Simulation summary

Experiment gives bulk Np (β, P4/nmm) a band gap of 0 eV (metallic, no gap).
Task: estimate the MS-B86bl result for the (100) surface of Np (space group P4/nmm, tetragonal) (4.6 Å thick film).
Answer: computed bandgap 0.00 eV

Q: What does r2SCAN meta-GGA give for a neutral Cu vacancy (next to 3 Al, 10 Cu and 1 Ru) in RuNiCu9Al (space group P3m1) (36-atom cell)?
A: The N(E) within ~0.4 eV of EF is 0.640 states/eV per atom.

Task: estimate the HSE06 hybrid DFT result for the (10-11) surface of Au2AgZn4 (space group R-3m) (7.4 Å film) (remark: doubtful: it includes the strain energy of another functional's geometry).
Answer: surface energy σ 0.97 J m-2

Q: What does r2SCAN meta-GGA give for a Co dopant on a Ga site in Ag1 Ga1 Se4 Zn2 (space group Pm, monoclinic) (1 out of 4)?
A: The substitution energy is 1.09 eV.